Computed values

hexagonal MoAl₅B₂C₂ [#187], without spin polarization by DFT-r2SCAN -> energy of formation -0.04 eV/atom
cubic Ba₂GaNbO₆ (barium gallium niobium oxide) [#225], without spin polarization by DFT-r2SCAN -> energy of formation -2.94 eV/atom
rhombohedral Mn₃FeGaCrO₈ [#160] by r2SCAN+U -> energy of formation -1.94 eV/atom
cubic Fe₁₃Pt₃ intermetallic [#221] by DFT-r2SCAN -> energy of formation -0.16 eV/atom
orthorhombic RbAgO₂ (rubidium silver oxide) [#63] by DFT-PBE -> energy of formation -0.69 eV/atom
Tl3Bi2O4Br3 [P4/mmm] by r2SCANh -> energy of formation -1.07 eV/atom
monoclinic Mg₃Cd₂Te₅ (magnesium cadmium telluride) [#5] by r2SCANh -> energy of formation -0.91 eV/atom
monoclinic PbLaO₂Cl [#11] by r2SCANh -> energy of formation -2.60 eV/atom
BaTa2O6 [Pbam] by DFT-r2SCAN -> energy of formation -3.28 eV/atom
rhombohedral GdTi₆Sn₄ intermetallic [#166] by DFT-r2SCAN -> energy of formation -0.49 eV/atom
orthorhombic RbBaTaS₄ (rubidium barium tantalum sulfide) [#62] by HSEsol -> energy of formation -1.64 eV/atom
monoclinic Cd₂Si₂SbAs₃ [#5] by r2SCAN+rVV10 -> energy of formation -0.12 eV/atom
monoclinic CdFeF₄ (cadmium iron fluoride) [#13] by r2SCAN+U -> energy of formation -2.50 eV/atom
P2Br2Cl5 [R3] by r2SCAN+D4 -> energy of formation -0.68 eV/atom
rhombohedral Ac₂MgVO₆ (actinium magnesium vanadium oxide) [#148] by r2SCAN+U -> energy of formation -3.36 eV/atom
monoclinic Cs₂SrMgBi₂ intermetallic [#11] by r2SCAN+rVV10 -> energy of formation -0.75 eV/atom
monoclinic (PH₃)(NH₃) [#8] by r2SCAN+D4 -> energy of formation -0.17 eV/atom
Au2IBr [Cmme] by r2SCAN+rVV10 -> energy of formation -0.07 eV/atom
triclinic ICl₃ (iodine trichloride) [#2] by r2SCAN+rVV10 -> energy of formation -0.35 eV/atom; vs experimental value: formation enthalpy -88.28 kJ/mol (298 K)
tetragonal ThMnSbN [#129] by r2SCAN+rVV10 -> energy of formation -1.28 eV/atom
rhombohedral LiNi₂Be₈B (lithium nickel beryllium boride) [#160] by DFT-r2SCAN -> energy of formation -0.19 eV/atom
triclinic Si₅Te₈I₂Br₂ [#1] by r2SCAN+D4 -> energy of formation -0.23 eV/atom
hexagonal RbCdBi intermetallic [#194] by DFT-r2SCAN -> energy of formation -0.42 eV/atom
tetragonal V₂ReO₆ (vanadium rhenium oxide) [#136] by r2SCAN+U -> energy of formation -2.24 eV/atom
orthorhombic Mg₂MnH₇ (magnesium manganese hydride) [#63] by DFT-PBE -> energy of formation -0.19 eV/atom
CrAlGe [Fdd2] by DFT-r2SCAN -> energy of formation -0.05 eV/atom
tetragonal AgFeO₃ (silver iron oxide) [#127] by DFT-r2SCAN -> energy of formation -0.79 eV/atom
hexagonal Pd₇Ga intermetallic [#187] by DFT-PBE -> energy of formation -0.22 eV/atom
triclinic Mn₄Ti₇O₁₆ (manganese titanium oxide) [#2] by r2SCAN+U+rVV10 -> energy of formation -2.88 eV/atom
orthorhombic Ba₂YInTe₅ (barium yttrium indium telluride) [#36] by r2SCAN+rVV10 -> energy of formation -1.57 eV/atom
LiMnP [Pnma] by DFT-r2SCAN -> energy of formation -0.73 eV/atom
monoclinic LaMg₈Zn intermetallic [#12], without spin polarization by DFT-r2SCAN -> energy of formation -0.01 eV/atom